compound; space group; system; functional; remark; result
amorphous In-Zn oxide (In:Zn = 1:3); -; "H atom (of a hydroxyl; nearest O at 0.989 and 1.77 Å; its O has Zn at 2.01 Å (which has 4 O), Zn at 2.23 Å (4 O), Zn at 2.32 Å (4 O), In at 2.47 Å (6 O)) at an O vacancy holding two H (charge +2; as one H on metal and a hydroxyl; the missing O was bonded to 2 In and 2 Zn; nearest metals Zn at 1.8 Å, Zn at 2.3 Å, In at 2.5 Å, In at 2.6 Å and Zn at 2.8 Å)"; HSE06 on r2SCAN geometries; "such values missed their lab check, which had only other elements; a learned potential made the glass"; "quadrupole coupling C_Q of ²H 0.219 MHz; field-gradient asymmetry η 0.10"
the reaction Al(CH3CH(CH2)CH3)2* → Al(CH3CH(CH2)CH3)* + CH3CH(CH2)CH3* on Al/Rh-terminated RhAl(110); -; -; optB88-vdW//rev-vdW-DF2; the same calculation in rev-vdW-DF2 missed its lab check; activation barrier from the adsorbed reactant 0.46 eV
gas-phase reaction SiBr2I2 → SiBr2 + I2; -; -; transition-state theory on ωB97M-V//PBE0-D3(BJ) with Lindemann falloff; "this method missed its lab check on main-group rates; spin-contaminated"; log10 of the rate constant in s⁻¹ (300 °C, in 100 Pa of N2) -15.2
hydrogenated amorphous SiCN with 21 atomic percent hydrogen (simulated as Si₄₆N₃₂C₂₆H₂₈); -; one H2O molecule, most stable location in one simulation box, center-to-nearest-atom distance in undisturbed glass: 1.9 Å, shortest H···H contact: 1.59 Å; r2SCAN+rVV10; "not checked against measurements; the glass is a bond-switching model; for the intact gas, which may also react with the glass"; "solution energy (from the free gas, negative if bound) -0.56 eV; zero-point correction to the solution energy 0.08 eV"
monoclinic HfO2(001) on amorphous SiO2; -; "Hf atom (bonded to 6 O at 2.04 to 2.29 Å; 2.2 Å from the defect's centre; 1.4 Å into the monoclinic HfO2 from the interface) at an O vacancy (charge +1; spin moment 1 μB; 1.5 Å into the monoclinic HfO2 from the interface) in a stack"; r2SCAN ΔSCF on HSE06 geometries; "atoms' shifts narrowly missed their lab check; one small model of the interface; the mean of any spin-split line; the frozen core made Hf's shifts 21% too large in test molecules"; core-level Hf 4f binding-energy shift (relative to the mean line inside the monoclinic HfO2 without the defect) 0.76 eV
interstitial H near the interface of amorphous Hf0.5Zr0.5O2 on amorphous SiO2; -; 4.5 Å into the amorphous Hf0.5Zr0.5O2 from interface 1, bonded to 1 O at charge +2, bonded to 1 Hf + 1 Zr at charge -2; HSE06; "one site in one model; the H stays a proton, with its electrons on the stack's own atoms; its depth differs with its charge; this method missed its lab check"; "effective correlation energy U (charge 0) -2.68 eV; effective correlation energy U (charge -1) 2.59 eV"
single cobalt atom on free-standing graphene with a C monovacancy under a 2% biaxial tensile strain; -; -; HSE06+rVV10 on r2SCAN+rVV10 geometries; "not checked against measurements; leaving the opening costs more"; barrier to pass through the sheet from where it lands 2.30 eV
bare (100) face of TiN vs. amorphous SiO₂ with 4.1 OH per nm²; -; "initial uptake of bis(ethylbenzene)molybdenum after the inhibitor pyridine (100 Pa; a full layer wherever it stays), precursor pressure at the surface 10 Pa"; transition-state theory on optB88-vdW//r2SCAN+rVV10 (no better than guessing on published processes); "r2SCAN+rVV10 missed its lab check on sticking probabilities; first steps on ideal surfaces, not a film's selectivity; one patch of a glass that a learned potential made; the limits are for a further step that takes 1 s or no time; the slab has a lower form; this approach missed its lab check on selectivity; uptake on SiO2 is rough; uptake on TiN(100) is rough"; "lower limit of log10 of the uptake rate on TiN(100) over that on SiO2 (150 °C) -26.2; lower limit of log10 of the uptake rate on TiN(100) over that on SiO2 (250 °C) -20.3; lower limit of log10 of the uptake rate on TiN(100) over that on SiO2 (350 °C) -17.0; upper limit of log10 of the uptake rate on TiN(100) over that on SiO2 (150 °C) -23.0; upper limit of log10 of the uptake rate on TiN(100) over that on SiO2 (250 °C) -16.0; upper limit of log10 of the uptake rate on TiN(100) over that on SiO2 (350 °C) -11.2"
a-Y₂Si₂O₇; -; reaction Y-O + H2O → Y-OH + H-O of one molecule with one Y-O bond, one representative scissile bond (2.19 Å), attacked Y centre bound to 7 O, leaving-group O bound to 1 Si and 2 Y at 108° and 141° to the scissile bond; PBE0-D3(BJ) on r2SCAN+rVV10 geometries; "barely checked against measurements; a learned potential made the glass; other bonds change too; probably about 0.2 eV too low, to judge by coupled cluster on molecules; the search is unsure in glasses with a metal; the attacked bond doesn't fully break"; "transition-state energy (relative to the free gas and the empty glass) 0.67 eV; activation barrier (from the molecule's lowest state beside the bond) 0.35 eV"
loss of one F atom from adsorbed PF₃ to the Ru(0001) surface, leaving PF₂* and F*; -; -; harmonic transition-state theory on optB88-vdW//rev-vdW-DF2; the same calculation in rev-vdW-DF2 missed its lab check on barriers; "log10 of the forward rate constant in s⁻¹ (200 °C) 2.9; log10 of the forward rate constant in s⁻¹ (300 °C) 4.6; log10 of the forward rate constant in s⁻¹ (400 °C) 5.8; log10 of the backward rate constant in s⁻¹ (300 °C, per site at unit coverages) 4.0; log10 of the reaction probability per collision from the gas (300 °C) 0.0"
the gas-phase protolysis BBr3 + HI → BBr2I + HBr; -; -; transition-state theory with Eckart tunneling on PW6B95-D3(BJ)//ωB97X-D3(BJ); the same calculation in ωB97M-V missed its lab check on rates; "log10 of the rate constant in cm³ molecule⁻¹ s⁻¹ (100 °C, high-pressure limit) -25.1; log10 of the rate constant in cm³ molecule⁻¹ s⁻¹ (200 °C, high-pressure limit) -22.6; log10 of the rate constant in cm³ molecule⁻¹ s⁻¹ (300 °C, high-pressure limit) -20.8; log10 of the rate constant in cm³ molecule⁻¹ s⁻¹ (400 °C, high-pressure limit) -19.6"
decomposition of adsorbed Mo(PF₂)₂(PF₃)₂ to adsorbed Mo(PF₂)(PF₃)₂ and adsorbed PF₂ on the Mo(110) surface; -; -; RPBE//rev-vdW-DF2; this method puts whole depositions too far uphill; reaction energy (each species adsorbed separately) 0.15 eV
Si0.5Ge0.5(100)-(2×1), with one H on each dimer atom; -; etch step H2O2(g) → H2O (near the surface, with no covalent bond to it) + O (on the site's own Si and its neighbour Ge), with the surface's Si-Ge (the named bond) parted (the first reaction of H2O2 near the Si-Ge dimer bond of (*Ge)(*GeH)(*Si)SiH), at a site where one Si atom starts bonded to H at 1.49, Si at 2.36, Ge at 2.40, Ge at 2.45 Å, 1.22 nm² cell; r2SCAN+rVV10; "this method missed its lab check on barriers; another bond may react more easily; one random arrangement of the alloy"; "activation barrier (from the adsorbed state) 0.72 eV; transition-state energy (relative to the separated reactants) 0.46 eV; reverse barrier 5.24 eV; overall barrier (largest rise from any state to a later one) 0.72 eV"
the fcc Cu(111) / 12 S atoms per nm² / fcc Cu(111) junction; -; listed from the bottom up, close-packed rows parallel, the two leads aligned; PBEsol + Landauer transport; "the same calculation in r2SCAN missed its lab check on sharp joins of pure metals; an idealized interface"; "specific resistance 3.68 fΩ m²; mean electron reflection probability 80.4 %; Landauer conductance per area 0.2184 ×10¹⁵ S/m²"
gaseous Si(SiH3)Cl2⁺; -; singlet, cation of: dichloro(silyl)silicon; ωB97X-D3(BJ); -; "Si-Si distance 2.359 Å; Si-Cl distance (center to ligand) 1.966 Å; Cl-Si-Cl angle (at the central atom) 115 degrees; smallest Cl-Si-Si angle (at the central atom) 122 degrees; largest Cl-Si-Si angle (at the central atom) 123 degrees"
hexafluoroacetylacetone (enol) adsorbed on Si(100)-(2×1), with one Cl on each dimer atom; -; not dissociated, surface concentration 0.85E14 cm-2; HSE06-D3//r2SCAN+rVV10; not checked against measurements; adsorption energy (negative if bound) -0.36 eV
gas-phase reaction e + MoOFCl → MoOF + Cl⁺ + 2e; -; -; PBE0-D3(BJ)//ωB97X-D3(BJ); not checked against measurements; thermochemical threshold energy at 0 K 17.30 eV
gaseous GeOI; -; name: iodooxogermanium; B2GP-PLYP-D3(BJ)//ωB97X-D3(BJ); "not checked against measurements; probably a little low, as the bonds to iodine come out too short"; "vertical electron affinity 3.14 eV; anion vertical detachment energy 3.97 eV"
the aqueous half-reaction [MoO2F3(OH)]²⁻ + e⁻ ⇌ [MoO2F3(OH)]³⁻; -; -; r2SCAN-D4/SMD//B3LYP-D4 with 12 explicit outer waters; the method's mean absolute error on like measurements is 0.30 V; standard reduction potential vs SHE -0.80 V
reaction AlCpCl* → Al(Cp)* + Cl* on Al/Co-terminated CoAl(110); -; -; harmonic transition-state theory on RPBE//rev-vdW-DF2; -; "log10 of the forward rate constant in s⁻¹ (200 °C) -0.1; log10 of the forward rate constant in s⁻¹ (300 °C) 2.0; log10 of the forward rate constant in s⁻¹ (400 °C) 3.6; log10 of the backward rate constant in s⁻¹ (300 °C, per site at unit coverages) -0.1"
Ta; Im3̄m; free-standing 0.79 nm diameter [100] nanowire, 9 atoms per unit cell; PBEsol on rescaled r2SCAN geometries; this method missed its lab check on elements' work functions; work function 4.03 eV
gas-phase ligand-exchange reaction RuCl₄ + AlH₃ → RuHCl₃ + AlH₂Cl; -; -; r2SCAN-D4//ωB97X-D3(BJ); "not checked against measurements; a ground state's spin is unsure"; reaction enthalpy at 298 K -136.9 kJ/mol
gaseous SnMe3I⁺; -; doublet, cation of: iodotrimethyltin; ωB97X-D3(BJ); -; "Hirshfeld charge on the Sn atom 0.60 e; Hirshfeld charge on each methyl ligand 0.00 e; Hirshfeld charge on the I atom 0.40 e; Hirshfeld spin population on the Sn atom 0.02; Hirshfeld spin population on each methyl ligand 0.03; Hirshfeld spin population on the I atom 0.95"
the gas-phase dissociation SnBr4 → SnBr3 + Br; -; -; CCSD(T)//ωB97X-D3(BJ); not checked against measurements; bond dissociation energy at 0 K 2.97 eV